First-principles data

compound; space group; case; functional; remark; result
ScAgZnAl; No. 216; -; rVV10; -; "near-Fermi-level density of states (DOS, window half-width ≈ 0.2 eV) 0.310 states/eV per atom; average band velocity magnitude at EF 7.784 10⁵ m/s"
Ta2Ir2AlSb; Fdd2; neutral Al vacancy, 24-atom cell, from the pure elements; DFT-PBEsol; -; ΔEf 5.04 eV
Pt5Pd3; No. 166; neutral V(Pd), supercell of 32 atoms; DFT (r2SCAN); -; near-Fermi-level density of states (DOS, window half-width ≈ 0.4 eV) 1.481 states/eV per atom
ZrTe2S6; No. 12; Bi(Te), 1 out of 6; r2SCAN+D3(BJ); -; "calculated largest eigenvalue gap in the neighborhood of the Fermi level 1.119 eV; calculated occupied-unoccupied gap 0.000 eV"
Sc3CoIn(10-10) surface; No. 194; 5.9-Å-thick slab; DFT (r2SCAN); -; near-Fermi-level density of states (DOS, window half-width ≈ 0.2 eV) 1.328 states/eV per atom
Zr3TiSe12; Cm; -; PBEsol+DMFT; -; "maximum long-time d-shell magnetic moment in the paramagnetic phase 0.017 μB; largest instantaneous d-shell magnetic moment 1.502 μB"
Zr3GaO(100) surface; No. 63; 5.2-Å-thick slab; hybrid DFT (HSE06); -; work function φ 3.29 eV
Bi6SeS5Te3; No. 8; -; PET-OMat-S+D3(BJ) (machine-learned potential); -; K0 31 GPa
nickel(II) selenide (NiSe); No. 166; Sb(Ni), 1 out of 14; optB88-vdW; -; near-Fermi-level density of states (DOS, window half-width ≈ 0.4 eV) 0.768 states/eV per atom
CaNi4Sb2(001) surface; No. 136; 9.8-Å-thick slab; optB88-vdW; -; calculated band gap Eg 0.00 eV
K3Na2I5; Immm; (100) surface, 9.5 Å film; HSE12s; -; ionization energy 6.16 eV
Ti5Ge2Bi; No. 69; -; DFT-PBEsol; -; near-Fermi-level density of states (DOS, window half-width ≈ 0.4 eV) 1.024 states/eV per atom
Ca2VIr3; No. 194; neutral v(V), supercell of 36 atoms; DFT (r2SCAN); -; near-Fermi-level density of states (DOS, window half-width ≈ 0.4 eV) 0.678 states/eV per atom
Zr5ZnPb3; No. 193; -; hybrid DFT (HSE06); doubtful: it includes the strain energy of another functional's geometry; E_form -0.44 eV atom⁻¹
BaPtPdIn2(100) surface; No. 129; 9.5-Å-thick slab; DFT-PBEsol; doubtful: the cells may differ in a second way, such as a distortion that only some of them made, so their differences needn't come from the stated change; work function φ 3.52 eV
Sc4RhGa3; -; (110)-oriented film, thickness of about 9 Å, with substitution of the outermost Ga by Sn; N12; -; work function φ 3.85 eV